First-principles data

1. HfN4Sr2Zr (C2/m, #12), (010) surface plane, 8.3 Å slab: DFT-PBEsol specific surface energy 1.72 J/m^2
2. barium zinc fluoride (Cmc2_1, #36), (010) surface plane, 14.6 Å slab: B3LYP IP 8.97 eV
3. B2 FeRh (Pm-3m), Ir substituting for Rh, 1 in 16: DFT-PBEsol unit-cell edge length a 2.965 Å, average distance from the dopant site to its 8 nearest neighbors 2.565 Å, volume change per atom 0.215 %
4. Cd (Fm-3m), (001) surface, 9.0 Å film: revPBE+D3(BJ) specific surface energy 1.02 J/m^2; vs experiment: Cd (phase not stated): mean surface energy = 0.675 J/m² (563 to 573 K)